Calculated properties

Eu4H9 (space group I4/mmm) by HSE06 => formation energy -0.51 eV per atom
Ta2Ti2C3 (space group R-3m), species: O2 by r2SCAN => energy given off on taking up O2 9.71 eV per molecule, mass that the first step takes up as O2 1.1 %
InSbSe (space group Pbam), (100)-oriented surface by RPBE (remark: on (100), C nearest to In, O to In and Sb) => energy of CO2's fragments side by side in RPBE 1.87 eV
GeSi2O6 (space group C2/c) by HSE06 => calculated band gap 6.68 eV
GdAl3 (space group P63/mmc), (10-12) surface by r2SCAN => work function 3.63 eV
Ta4Ba3O12 (space group Im-3m) by r2SCAN+rVV10 => bulk modulus 209 GPa
tetragonal YC2, compare: mixture by BEEF-vdW => formation energy in BEEF-vdW -0.271 eV per atom, spread of the formation energy over BEEF-vdW's ensemble 0.169 eV per atom, spread of the energy above the mixture of its competing phases 42 meV per atom, share of the ensemble in which it lies below the mixture of its competing phases 15 %; vs measured: formation enthalpy -113 kJ/mol, or -0.3904 eV/atom (tetragonal, 298 K)
Ta4Mg3O12F2 (space group R-3m) by HSE06 => calculated least direct gap 4.73 eV, calculated band gap with spin-orbit coupling 4.31 eV
ZnCu2SiSe2S2 (space group P1) by r2SCAN+rVV10 => shear modulus 35 GPa, Young's modulus 92 GPa
La2Si3O9 (space group P63/m) by r2SCAN+rVV10 => formation energy -3.38 eV per atom
Ta3Te2 (space group I4/mmm) by r2SCAN+D4 => exfoliation energy without the dispersion term 8.6 meV/Å²
La3Bi5O12 (space group I-43m), (100) surface by r2SCAN => surface energy 0.72 J/m²
CoSrGe3 (space group I4mm) by r2SCAN+rVV10 => formation energy -0.38 eV per atom
Cs2MnBr5 (space group P4/mmm) by HSE06 => calculated band gap 1.62 eV
Ga2Ca3N4 (space group C2/c), neutral point defect V(N), under nitrogen-rich conditions by r2SCAN => formation energy 3.27 eV
Sc2Th (space group R-3m) by r2SCAN => magnetic moment 0.00 μB per atom
Co2Y3Si7 (space group Cmmm) by r2SCAN => formation energy -0.63 eV per atom
Ga16Co3Gd4 (space group P4/mmm), (103)-oriented surface by r2SCAN => surface energy 1.30 J/m²
TaHg7Tl16Te16 (space group P1) by r2SCAN+rVV10 => largest atomic moment 0.39 μB, magnetisation 0.00 T, lead of parallel spins over the best other order -11 meV per magnetic atom
Ag2MgSiS4 (space group I-42m), neutral S vacancy by r2SCAN+rVV10 => change of the net moment by a vacancy 0.00 μB
fcc Ir (space group Fm-3m), (111)-oriented surface by r2SCAN => adsorption energy of H by r2SCAN -0.50 eV, adsorption energy of O by r2SCAN 0.65 eV, adsorption energy of H less that of O by r2SCAN -1.15 eV
Zr2BiO2 (space group I4/mmm), (001)-oriented surface by RPBE => adsorption energy of N by RPBE -0.05 eV
Nb3Te2 (space group I4/mmm) by optB86b-vdW => depth of a free layer's highest filled level below the vacuum's 4.02 eV, step in the vacuum level across a free layer 0.00 eV, calculated excess of a free layer's band gap over the crystal's 0.00 eV, net moment of a free layer 0 μB per nm², exfoliation energy 30.7 meV/Å²
half-Heusler ScNiSb (space group F-43m) by r2SCAN => volume 18.7 Å³ per atom
Sr6Y2Al4O15 (space group C2) by r2SCAN => shear modulus 59 GPa, Young's modulus 148 GPa
Bi4GeTe7 (space group P-3m1) by r2SCAN+rVV10 => density 7.44 g/cm³, energy above competing phases 11 meV/atom, cohesive energy 2.87 eV/atom; vs measured: density 7.638 g/cm³ (trigonal, calculated from lattice parameters)
Mn3TaHf2 (space group P-3m1) by r2SCAN => magnetic moment 0.23 μB per atom
TlYTe2 (space group R-3m) by HSE06 => calculated least direct gap 1.92 eV, calculated band gap with spin-orbit coupling 0.90 eV
Zr8RhY7N16 (space group P-1) by r2SCAN => density 6.68 g/cm³, energy above competing phases 74 meV/atom, cohesive energy 6.72 eV/atom, states at Fermi level 0.26 per eV per atom
HfRb2Si3O9 (space group P63/m) by r2SCAN+rVV10 => density 4.43 g/cm³, energy above competing phases -29 meV/atom, cohesive energy 6.36 eV/atom
MgLiBN2 (space group I-4m2) by r2SCAN => volume 12.6 Å³ per atom
GaRh3Sc2 (space group P-3m1), (10-14)-oriented surface by r2SCAN (remark: on (10−14), C next to Rh and Sc, H to Rh) => barrier to splitting adsorbed CH4 in r2SCAN 0.70 eV, barrier to splitting gaseous CH4 in r2SCAN 0.503 eV, transition-state energy for splitting CH4 in r2SCAN 0.50 eV